* rhombohedral VCaSb₂ (space group R3m): PBEsol (remark: doubtful: it relaxed to a cell whose proportions differ from the given one's by over 8%) density of states within about 0.2 eV of the Fermi level 0.873 states/eV per atom, mean Fermi velocity 2.556 10⁵ m/s, spin polarisation near the Fermi level 71.37 %, shear modulus (Hill average) 14.66 GPa, Young's modulus (Hill average) 40.57 GPa, elastic constant C11 65.43 GPa
* B19 PtV: r2SCAN lowest optical phonon at the zone centre (negative if imaginary) 77.97 cm⁻¹
* hexagonal Al₃Ag₂Sr (space group P6/mmm), on the lattice of SrPd2Al3: LDA density of states within about 0.2 eV of the Fermi level 0.285 states/eV per atom
* trigonal Nb₅TaS₆ (space group P-31m), +1% biaxial strain in the (0001) plane: MACE-MPA-0 (machine-learned potential) lowest optical phonon at the zone centre (negative if imaginary) -59.48 cm⁻¹